| formula | space group | case | method | remark | result |
|---|---|---|---|---|---|
| In5As4Sb | R3m, no. 160 | under 1.5 GPa | DFT (r2SCAN) | - | volume 29 Å3/atom |
| Ti3CoRh2 | P4/mmm | - | HISS | - | calculated Eg 0.0 eV |
| RhCu3 | P-6m2, no. 187 | - | HISS+SOC | - | DOS within ~0.2 eV of EF 0.331 states/eV per atom; mean Fermi speed 8.743 10⁵ m/s |
| CuIn3P2Se2 | P-4m2, no. 115 | - | hybrid DFT (HSE06) | doubtful: it includes the strain energy of another functional's geometry | formation energy per atom -0.5 eV/atom |